Computed values

* zinc blende Si0.5Ge0.5 (space group F-43m, cubic), silicon-site rhenium (Re(Si)), chemically ordered alloy, most stable configuration at every charge state: HSE06 (remark: not checked against measurements) lowest principal elastic dipole moment at charge 0 (positive sign: defect expands the lattice) 1.4 eV, middle principal value of the elastic dipole tensor Pij at q = 0 (positive = expands the crystal) 1.4 eV, elastic dipole tensor, max. principal value (q = 0, > 0 for expansion) 2.6 eV
* α-Ga2O3 (R-3c) doped with Si on 3.12% of the Ga sites (1.3×10²¹ cm⁻³), periodic dopants in the neutral charge state, lattice vectors of the r2SCAN-relaxed undoped host, spin-orbit effects omitted: r2SCAN (remark: not checked against measurements) calculated band gap of the pristine host 3.513 eV